DFT results

Pd5Ta (Cmmm) by WC → mean density of states in a window of roughly ±0.2 eV centred on EF 0.510 states/eV per atom
FeNiPt2 (P4/mmm) by r2SCAN+rVV10 → mean density of states in a window of roughly ±0.2 eV centred on EF 0.598 states/eV per atom, average electron speed at the Fermi level 4.297 10⁵ m/s, DOS spin polarization near EF -54.72 %, maximum spin magnetic moment on a single atom 3.445 Bohr magnetons
Al5Cu (P-3m1) by SCAN → mean density of states in a window of roughly ±0.2 eV centred on EF 0.397 states/eV per atom
YV2Ga2 (I4/mmm) by LDA → mean density of states in a window of roughly ±0.2 eV centred on EF 0.982 states/eV per atom
SSc2Te (P6_3/mmc), -3.6% biaxial strain in the (0001) plane, other dimensions held by PBEsol → mean density of states in a window of roughly ±0.2 eV centred on EF 0.260 states/eV per atom, strain-induced change in total energy 35.15 meV per atom, ⟨σ∥⟩ (tension positive) -8.387 GPa
CrMn2Ni (Fm-3m), +3.6% biaxial strain in the (001) plane by LDA (remark: doubtful) → mean density of states in a window of roughly ±0.2 eV centred on EF 1.512 states/eV per atom, average electron speed at the Fermi level 1.875 10⁵ m/s, DOS spin polarization near EF -28.54 %, maximum spin magnetic moment on a single atom 1.784 Bohr magnetons, strain-induced change in total energy 16.91 meV per atom, ⟨σ∥⟩ (tension positive) 7.586 GPa
HgMn3Te4 (Pm) by TM (remark: not the ground state) → mean density of states in a window of roughly ±0.2 eV centred on EF 0.065 states/eV per atom, DOS spin polarization near EF -20.57 %, maximum spin magnetic moment on a single atom 4.386 Bohr magnetons
Ni5Ta (F-43m), +1.2% uniaxial strain along [111] by optB88-vdW → mean density of states in a window of roughly ±0.2 eV centred on EF 0.740 states/eV per atom
B2VW2 (P4/mbm) by r²SCAN → mean density of states in a window of roughly ±0.2 eV centred on EF 0.420 states/eV per atom
CaCuGeH (P4/nmm) by HSE06 → mean density of states in a window of roughly ±0.2 eV centred on EF 0.282 states/eV per atom
AgErS2 (R-3m) by PBEsol → mean density of states in a window of roughly ±0.2 eV centred on EF 1.488 states/eV per atom, average electron speed at the Fermi level 0.619 10⁵ m/s, DOS spin polarization near EF -85.88 %, maximum spin magnetic moment on a single atom 2.682 Bohr magnetons
NiTe4V2 (C2/m) by HSE06 → mean density of states in a window of roughly ±0.2 eV centred on EF 0.399 states/eV per atom
AlRh3 (Pm-3m), on the lattice of Rh3Ga by HSE06 → mean density of states in a window of roughly ±0.2 eV centred on EF 0.545 states/eV per atom, average electron speed at the Fermi level 5.091 10⁵ m/s
Mo2Cu3Ag3 (Amm2), on the lattice of Mo2Ru3Ag3 by MVS → mean density of states in a window of roughly ±0.2 eV centred on EF 0.923 states/eV per atom
C2HfSc2 (Immm) by OFR2 → mean density of states in a window of roughly ±0.2 eV centred on EF 0.362 states/eV per atom
Ti2Mo (I4/mmm) by LDA → mean density of states in a window of roughly ±0.2 eV centred on EF 1.611 states/eV per atom, average electron speed at the Fermi level 2.707 10⁵ m/s
LaYRu2Co2B4 (C222), +1.5% uniaxial strain along [100], other dimensions held by r2SCAN+SOC → mean density of states in a window of roughly ±0.2 eV centred on EF 0.236 states/eV per atom, strain-induced change in total energy 3.128 meV per atom, σ_uniaxial (tensile > 0) 4.755 GPa
MgCu2-type BaPd2 by PBEsol → mean density of states in a window of roughly ±0.2 eV centred on EF 0.273 states/eV per atom, Drude ħω_p (rms average over x, y and z) 2.006 eV, orientationally averaged ρλ figure of merit 53.93 10⁻¹⁶ Ω m²
CGaTi6 (R-3) by LDA → mean density of states in a window of roughly ±0.2 eV centred on EF 1.052 states/eV per atom
Hf2Se4Te2Ti (P3m1) by rVV10 → mean density of states in a window of roughly ±0.2 eV centred on EF 0.283 states/eV per atom, shear modulus (VRH average) 20.49 GPa, Hill-averaged Young's modulus 50.94 GPa, C11 92.43 GPa, C12 20.96 GPa, C13 12.63 GPa
Heusler MnCo2Si (Fm-3m), +4.5% biaxial strain in the (110) plane by PBEsol → mean density of states in a window of roughly ±0.2 eV centred on EF 0.328 states/eV per atom, average electron speed at the Fermi level 4.835 10⁵ m/s, DOS spin polarization near EF 95.30 %, maximum spin magnetic moment on a single atom 2.979 Bohr magnetons, strain-induced change in total energy 54.16 meV per atom, ⟨σ∥⟩ (tension positive) 16.19 GPa [expt.: unstrained MnCo2Si (Heusler, Fm-3m): ordered moment 3.57 μB (for Mn)]
Ba2CoGa (R3m), on the lattice of Ba2PtGa by PBEsol → mean density of states in a window of roughly ±0.2 eV centred on EF 1.156 states/eV per atom
GeHg2Sb4Sn (I-4) by LAK → mean density of states in a window of roughly ±0.2 eV centred on EF 0.028 states/eV per atom
CHf3N2 (I4/mmm) by MS0 → mean density of states in a window of roughly ±0.2 eV centred on EF 0.225 states/eV per atom